## W2AgCuAl8 in No. 149, tantalum dopant on a tungsten site (next to 9 Al and 3 Cu), 1 in 6
DFT-HSE06 results
ΔE_sub: -0.28 eV

## BaAg2SiSTe3 in Cm, Sb substituting for Si, 1 in 4
DFT-HSE06 results
ΔE_sub: 1.71 eV

## YAu8Al2 in No. 12, zirconium dopant on an yttrium site, 1 in 4
BLYP results
remark: doubtful: it includes the strain energy of another functional's geometry
ΔE_sub: 1.58 eV

## La3Rh2In3 in P31m, Hg substituting for In, 1 in 9
PET-OMAD-S (machine-learned potential) results
ΔE_sub: -0.20 eV

## Hf5TiC3N3 in No. 156, oxygen dopant on a nitrogen site (site 2 of 3), 1 in 9
DFT-r2SCAN results
ΔE_sub: -1.29 eV

## 4Ha-TaSe2, arsenic dopant on a selenium site (site 3 of 4), 1 in 24
HSE06+D3(BJ) results
remark: doubtful: it includes the strain energy of another functional's geometry
ΔE_sub: 1.67 eV

## chalcopyrite CuInS2, bismuth dopant on a sulfur site, 1 in 16
PET-OMat-S (machine-learned potential) results
ΔE_sub: 2.05 eV

## Hf3Cu2Al7 in No. 12, manganese dopant on a copper site, 1 in 6
r2SCAN+rVV10 results
ΔE_sub: 0.39 eV